Simulation summary

Formula & Space group & Method & Assured density-of-states mass of the holes in HSE06 [mₑ] \\
\hline
tetragonal AlGaP$_2$ & P$\bar{4}$m2, no. 115 & HSE & 0.96 \\
rhombohedral Sn$_2$BaP$_2$ & R$\bar{3}$m, no. 166 & HSE & 0.28 \\
chalcopyrite SnMgAs$_2$ & - & HSE & 0.46 \\
monoclinic Ga$_3$InN$_4$ & Cm, no. 8 & HSE & 1.32 \\
alpha-GeTe & R3m, no. 160 & HSE & 0.83 \\
orthorhombic SnCa$_7$N$_6$ & Ibam, no. 72 & HSE & 6.15 \\